DFT results

Crystal & System & Method & Remark & in-plane IR intensity per cell (x + y) [km/mol] \\
\hline
α-cristobalite SiO2(101) with 4.9 single silanols per nm² & band of the bend of CH bonded to two C and Hf (the 5th highest in wavenumber of 5 such; 2 modes per cell) at the reacting site after the step O-H* + Hf(MeCp)2Me(OMe) → O-Hf(MeCp)2(OMe)* + CH4, 1.6 nm² cell & GGA-PBEsol & not checked against measurements; the product may have lower forms; rough, from few k-points & 93 \\